Calculated properties

Compound & Symmetry & System & Method & Result \\
\hline
Nb5Ni & - & (010) film, about 13 Å thick ({110} on the underlying cubic axes), with Ta for the outermost Nb & HISS+SOC & workfunction 4.68 eV \\
Ba8Pt2Pd3 & C2/m & neutral Pd-on-Pt antisite, 26-atom cell & DFT-r2SCAN & DOS within ~0.4 eV of E_F 0.522 states/eV per atom \\
orthorhombic K2Pd3Te4 & No. 69 & (001) face, 13.5 Å film & TASK & ionization potential (IP) 3.41 eV \\
tetragonal Au2Ag & No. 139 & (001) face, 6.1 Å film & DFT-HSE06 & theoretical band gap E_g 0.00 eV \\